DFT results

Nb3S6Ti (space group Pmma), (201) facet / r2SCAN+rVV10 / work function 4.69 eV